First-principles data

[HSE06] monoclinic La2PdZn (P21/m), gallium on the zinc site (GaZn), site fraction 1/8: substitution energy = -0.6 eV
[PBEsol] tetragonal MgLa2Rh3Ge4 (P-4m2), neutral rhodium-on-germanium antisite defect (RhGe) (site 1 of 3), 30-atom cell, chemical potentials of the pure elements: defect formation energy = 1.5 eV